Computed values

ordered Sr$_{1.5}$Ca$_{0.5}$ScAg$_4$Ge$_3$ (Fmm2) by HISS (remark: doubtful: it includes the strain energy of another functional's geometry) → Ca$_2$ScAg$_4$Ge$_3$–Sr$_2$ScAg$_4$Ge$_3$ mixing energy (P$\bar{4}$m2 endmembers as reference) 1.855 meV/atom